| formula | symmetry | functional | remark | heat of formation [eV per atom] |
|---|---|---|---|---|
| hP12-WB2 | P63/mmc | r2SCAN | - | -0.3 |
| trigonal C13Si3 | P3m1 | PBEsol | - | 0.3 |
| tetragonal LiNi2InF8 | I422 | PBE | - | -2.1 |
| cubic perovskite CsCdF3 | Pm-3m | PBEsol | - | -2.5 |
| monoclinic ordered TaTiSi1.5Ge0.5 | Pm | r2SCAN | doubtful: it includes the strain energy of another functional's geometry | -0.3 |
| tetragonal K2Na2OBr2 | I4/mmm | PBE | - | -1.4 |
| trigonal ordered In0.5Ga0.5P | P3m1 | PET-OMAD-S (machine-learned potential) | - | -0.3 |
| monoclinic WTiMo2Te8 | Pm | PBE+D3(BJ) | - | -0.3 |
| orthorhombic Cs2AgTaS4 | Fddd | PET-MAD-S 1.6 (machine-learned potential) | - | -1.3 |
| tetragonal KLaIrO4 | I4mm | SevenNet-l3i5 (machine-learned potential) | - | -1.8 |
| orthorhombic KAg2Cl3 | Immm | r2SCAN | - | -1.1 |
| cubic Hf3N4 | I-43d | r2SCAN+D3(BJ)-ATM | - | -1.7 |
| InGaSeTe | P-6m2 | PET-OMat-S+D3(BJ) (machine-learned potential) | - | -0.4 |
| trigonal ordered Zn0.5Hg0.5Se0.5Te0.5 | P3m1 | MS2 | doubtful: it includes the strain energy of another functional's geometry | -0.3 |
| SrPbTi2O6 | P4/mmm | SevenNet-0 (machine-learned potential) | - | -2.8 |
| trigonal RuPdNiSi6 | P3m1 | r2SCAN+rVV10 | - | -0.3 |